Calculated properties

| formula | space group | system | theory | work function [eV] |
|---|---|---|---|---|
| VSSe | #156 | 2D sheet, 2 layers | RPBE | 4.79 |
| CoNiAl2 | - | (110)-oriented slab, about 8 Å thick, with In for the outermost Al | BLYP | 3.85 |
| TiNbAlC(11-20) slab | #164 | 6.1 Å film | DFT (PBEsol) | 3.44 |
| CeSn3 | - | (111) film, about 8 Å thick, with La for the outermost Ce | r2SCAN meta-GGA | 3.86 |